First-principles data

- amorphous In-Ga oxide (In:Ga = 1:1), In atom (bonded to 5 O at 2.05 to 2.22 Å), defect-free, quenched sample 4: r²SCAN with semicore states (remark: such values missed their lab check, which had only other elements; a learned potential made the glass) ¹¹⁵In quadrupole coupling C_Q (eQV_zz/h) 258 MHz